Calculated properties

At the r2SCAN+U+rVV10 level, Fe2BiCl8 (C2/m) shows an average electron effective mass of 6.70 m_0.
According to r2SCAN+U, ULiCsCl5 (C2/c) has an average electron effective mass of 11.00 m_0.